Crystal, Space group, Functional, Formation energy [eV per atom]
VNb2Ba3O9, P-3m1, r2SCAN+U, -3.21
olivine-type ErNaGeO4, -, r²SCAN, -2.72